First-principles data

With RPBE//rev-vdW-DF2, we obtain for the reaction Al(CH3CH(CH2)CH3)F2* → AlF2* + CH3CH(CH2)CH3* on Al-terminated NiAl(100) (remark: this method puts whole depositions too far uphill) a reaction energy (each species adsorbed separately) of 0.12 eV.

With r2SCAN meta-GGA, we obtain for Hf migration by the vacancy mechanism in MoSi2 (I4/mmm) (on Mo's site, paired with a vacancy of Mo) (remark: this method missed its lab check; may not be converged with the cell's size; an upper bound) an activation energy of diffusion at a fixed vacancy concentration of 6.07 eV.

With optB88-vdW//rev-vdW-DF2, we obtain for the reaction CH3OH* → CH3* + OH* on Rh(111) precovered with 2.5 Me-amd per nm² (1.57 nm² cell, Me-amd: N,N'-dimethylacetamidinate) (remark: the same calculation in rev-vdW-DF2 missed its lab check on clean surfaces' barriers; the barrier may be too high, as the path starts above the reactants' lowest state) an activation barrier from the adsorbed reactant of 1.93 eV, a reverse activation barrier from the separately adsorbed products of 1.91 eV and an energy of the transition state relative to the gas-phase reactant of 1.08 eV.

Calculations on CH3O on the (321) surface of molybdenum precovered with 1.2 C6H6 species per nm² (cell cross-section 1.67 nm^2) with optB88-vdW//rev-vdW-DF2 (remark: the same calculation in rev-vdW-DF2 missed its lab check on clean surfaces; the clean surface's cell may differ in width) yield a change in adsorption energy from the clean surface (positive if weaker) of 0.00 eV.

Calculations on the gas-phase ligand exchange Ti(CH3)CpCl2 + Al(CH3)3 → Ti(CH3)2CpCl + Al(CH3)2Cl with transition-state theory with Eckart tunneling on PBE0-D3(BJ)//ωB97X-D3(BJ) (remark: not checked against measurements; overstated, as the saddle lies below the reactants) yield a log10 of the rate constant in cm³ molecule⁻¹ s⁻¹ (100 °C, high-pressure limit) of -16.5, a log10 of the rate constant in cm³ molecule⁻¹ s⁻¹ (200 °C, high-pressure limit) of -16.3, a log10 of the rate constant in cm³ molecule⁻¹ s⁻¹ (300 °C, high-pressure limit) of -16.1 and a log10 of the rate constant in cm³ molecule⁻¹ s⁻¹ (400 °C, high-pressure limit) of -16.0.

With r2SCAN meta-GGA, we obtain for an O atom (bonded to 2 In and 1 Ga; 2.26 Å from the defect) at an O vacancy holding two H (charge +2; as one H on metal and a hydroxyl; the missing O was bonded to 1 In, 2 Ga and 1 Zn; nearest metals Ga at 1.7 Å, Zn at 2.0 Å, In at 2.2 Å, Ga at 2.9 Å and In at 3.8 Å) in In-Ga-Zn oxide (amorphous, 2:1:1 metal atomic ratio) (remark: such values missed their lab check; a learned potential made the glass; the sign means little, as η is near 1) a quadrupole coupling C_Q of ¹⁷O of -3.98 MHz and a field-gradient asymmetry η of 0.92.

With DD-r2SCAN, we obtain for Sn on Si's site next to interstitial N in diamond cubic Si (Fd-3m) (net spin 0 μB at charge +1 and 1 μB at charge 0) (remark: such values missed their lab check) a vertical emission energy if radiative (electron capture at charge +1) of 0.48 eV, a vertical photoionization energy (electron release from charge 0) of 0.70 eV, a vertical emission energy if radiative (hole capture at charge 0) of 0.45 eV and a vertical photoionization energy (hole release from charge +1) of 0.66 eV.

With LAK on r2SCAN geometries, we obtain for an In atom (neighbours O at 2.06, 2.13, 2.15 and 2.23 Å; H at 1.93 Å; nearest metal Zn at 3.03 Å; 1.93 Å from the defect) at an O vacancy holding one H (charge 0; as H on metal; the missing O was bonded to 2 In and 2 Zn; nearest metals In at 2.0 Å, Zn at 2.1 Å, In at 2.2 Å, Zn at 2.2 Å and Zn at 3.5 Å) in In-Ga-Zn oxide (amorphous, 1:1:2 metal atomic ratio) (remark: not checked against measurements; a learned potential made the glass; the isotropic part lacks core polarization; this form is never the stable one in HSE06) an isotropic ¹¹⁵In hyperfine coupling of 227 MHz, a principal ¹¹⁵In hyperfine value (smallest in size) of 212 MHz, a principal ¹¹⁵In hyperfine value (middle in size) of 215 MHz and a principal ¹¹⁵In hyperfine value (largest in size) of 253 MHz.

Calculations on the reaction N-Ta(NH2)(NMe2)3* + NH3 → N-Ta(NH2)2(NMe2)2* + HNMe2 (co-reactant's ligand exchange; following N-H* + Ta(NMe2)5 → N-Ta(NMe2)4* + HNMe2 and then N-Ta(NMe2)4* + NH3 → N-Ta(NH2)(NMe2)3* + HNMe2; the grafted Ta is bonded to one NH of the surface) on β-Si3N4(0001) terminated with 6.0 NH2 and 6.0 NH groups per nm² (slab area 1.50 nm² per cell) with r2SCAN+rVV10 yield a H-N distance at the transition state (a bond that the reaction forms) of 1.33 Å, a Ta-N distance at the transition state (a bond that the reaction forms) of 2.30 Å, a N-H distance at the transition state (a bond that the reaction breaks) of 1.26 Å, a Ta-N distance at the transition state (a bond that the reaction breaks) of 2.29 Å and a lower bound on the transition state's imaginary frequency of 1111 cm-1.

Calculations on a surface Zn atom (bonded to 2 F and 2 O, and to F of the adsorbate; 1.3 Å below the adsorbate-free surface's top heavy atom) beside reacted XeF2 (split into FXe (on O) and F (on Zn)) on fluorinated wurtzite ZnO(10-10), with 11.9 F per nm² (coverage 0.75 per nm²) with PBEsol ΔSCF on r2SCAN+rVV10 geometries (remark: its lab check passed, but had no case like this; the surface is metastable, as it has a lower form; its calibration, in a metal, may not carry over; other products may be lower) yield a core-level Zn 2p3/2 binding energy (from the vacuum level of the adsorbate-free surface, calibrated to one measured line) of 1028.25 eV.

With DD-PBE0 + transition-state theory with r2SCAN prefactors, we obtain for H interstitial in amorphous In-Ga-O (In:Ga = 1:2) (sample #7, 180 atoms) (remark: a learned potential made the glass; the activation energy is too high, to judge by measurements) a log10 of the defect's diffusivity in cm²/s (charge +1, at 100 °C) of -19.7 and a log10 of the defect's diffusivity in cm²/s (charge +1, at 200 °C) of -16.0.

Calculations on the third intermediate in the aqueous cleavage of the Y-O bond of YF2(H2O)-OY(OH)2(H2O) (a cluster model of Y2O3) by H2O2 (keeping its O-O bond) (3 further explicit waters, etchant at 1 mol/L, a path on which the metal first binds the new group; at this point: with the bond whole and a new group other than water on the metal) with B3LYP-D4/C-PCM yield a Y-O distance (bond to the leaving group) of 2.322 Å.

Calculations on a free-standing 2.08 nm thick (0001) film of Pt2Al3 (P-3m1) (20 atomic layers, both faces Al-terminated and cut 0.97 Å above the next Pt layer) with RPBE on rescaled r2SCAN geometries (remark: not checked against measurements) yield an excess energy over the bulk crystal (0 K) of 0.131 eV/atom and an excess energy per nominal surface area (0 K) of 1.33 J/m².

Calculations on the gas-phase conversion of PtCl2(CO)2 to Pt(CH3S)Cl(CO)2 via protonolysis by CH3SH with release of HCl with PW6B95-D3(BJ)//ωB97X-D3(BJ) (remark: the same calculation in ωB97M-V missed its lab check on transition metals' reaction enthalpies) yield a reaction enthalpy at 298 K of -4.3 kJ/mol.

With DFT (PBEsol), we obtain for Zn diffusion along the coincidence interface of Cu(111) with Al-terminated α-Al2O3(0001) (matched at 13:4 surface cells, rotated by 13.9°, Al2O3 strained by -4.2% and -4.2%) (remark: the same calculation in r2SCAN missed its lab check; an idealized interface; metastable, as the host can rebuild around the defect; the cell's two interfaces act on each other across the thin layer) an activation energy including any defect formation (along [-101]) of 1.61 eV, an activation energy including any defect formation (along [1-21]) of 1.61 eV, an activation energy in the easiest direction minus the bulk's of -0.40 eV and an activation energy in the easiest direction minus the bulk's, plus the segregation energy of -0.91 eV.

Calculations on a surface Ir atom (bonded to 9 Ir, and to Br and Ti of the adsorbate; 0.1 Å above the adsorbate-free surface's top heavy atom; one of 3 alike) beside intact adsorbed TiBr4 on pristine iridium (111) substrate (adsorbate coverage of 0.98 per nm²) with r2SCAN on r2SCAN+rVV10 geometries yield a Bader charge of Ir (ground state) of 0.01 e, a Bader charge of Ir (with the core hole, counting its charge) of -0.14 e and a range of the initial-state Ir 4f7/2 shifts over the like atoms (highest less lowest) of 0.07 eV.

With r2SCAN meta-GGA, we obtain for the 96 O atoms in amorphous Ga-Zn oxide (Ga:Zn = 2:1) (defect-free, quenched sample 7) (remark: such values missed their lab check; a learned potential made the glass) a mean size of the quadrupole coupling C_Q of ¹⁷O (over all) of 4.89 MHz, a mean size of the quadrupole coupling C_Q of ¹⁷O (over the 3 bonded to 2 metals) of 5.25 MHz, a mean size of the quadrupole coupling C_Q of ¹⁷O (over the 81 bonded to 3 metals) of 5.12 MHz and a mean size of the quadrupole coupling C_Q of ¹⁷O (over the 12 bonded to 4 metals) of 3.21 MHz.

Calculations on N on S's site in zinc-blende ZnS (F-43m) (net spin 1 μB at charge 0 and 0 μB at charge -1) with DD-r2SCAN (remark: one vibration describes it poorly; such barriers missed their lab check, and real ones can be far lower) yield a classical capture barrier from the configuration-coordinate curves (electron capture at charge 0) of 0.92 eV.

Calculations on interstitial O near the interface of amorphous Al2O3 on bixbyite In2O3(001) (5.0 Å into the amorphous Al2O3 from interface 1, bonded to 2 Al + 1 O at charge 0, bonded to 3 Al at charge -2) with TASK (remark: one site in one model; shallow levels aren't counted; its depth differs with its charge) yield a stable charge with the Fermi level at the VBM of bixbyite In2O3 of 0.00 e and a stable charge with the Fermi level at the CBM of bixbyite In2O3 of -2 e.

With PBEsol ΔSCF on r2SCAN+rVV10 geometries, we obtain for a surface O atom (bonded to Pt, and to C of the adsorbate; 0.9 Å above the adsorbate-free surface's top heavy atom) beside reacted acetic acid (split into C2H3O (on O and Pt) and OH (on Pt)) on p(2×2)-O/Pt(111) (0.25 ML, fcc hollow) (adsorbate coverage of 0.94 per nm²) (remark: other products may be lower) a core-level O 1s binding energy (from the Fermi level, calibrated to one measured line) of 530.94 eV.

Calculations on a free-standing 0.7 nm thick (001) film of Pt2Si (I4/mmm) (5 atomic layers, both faces Si-terminated, 300 K, current along [110]) with RPBE on rescaled r2SCAN geometries (remark: not checked against measurements) yield a ballistic conductance per width of 6.06 G₀/nm, a ballistic conductance per cross-sectional area of 0.668 ×10¹⁵ S/m², a ratio to the bulk's ballistic conductance per area of 1.25 and a ratio to the bulk's conductivity (at the same constant relaxation time) of 0.790.

With r2SCAN+rVV10, we obtain for the reaction O-H* + SiF4 → O-SiF3* + HF (first ligand exchange) on α-Al2O3(0001) hydroxylated to 15.3 bridging OH/nm² (slab area 1.37 nm² per cell) (remark: this method missed its lab check on barriers; a lower path may exist) an activation barrier (from the adsorbed state) of 0.38 eV, a transition-state energy (relative to the separated reactants) of -0.49 eV, a reverse barrier (from the adsorbed state) of 0.41 eV and an overall barrier (largest rise from any state to a later one, desorption included) of 0.83 eV.

Calculations on vacancy-assisted Co migration in RhSi (Pnma) (Rh sublattice, paired with V_Rh, lattice parameters b < a < c) with PBEsol on r2SCAN geometries (remark: not checked against measurements; an upper bound; activation energies built on it missed their lab check) yield a migration barrier (along [010]) of 3.05 eV, a upper bound on the migration barrier (within the (001) plane) of 3.05 eV, a upper bound on the migration barrier (in all three dimensions) of 3.29 eV and a top of the highest hop in which the guest moves (above the lowest guest-vacancy pair) of 3.24 eV.

Calculations on a Ge dangling bond with two Ge and one Si back-bond near the SiO2/Si0.25Ge0.75(001) interface, the Si0.25Ge0.75 relaxed (0.5 Å into the Si0.25Ge0.75 from interface 2, total charge 0, reaction: Ge-H + HF → Ge-F + H2) with r2SCAN+rVV10 (remark: one path at one site in one model; not checked against measurements) yield a forward barrier of 1.58 eV.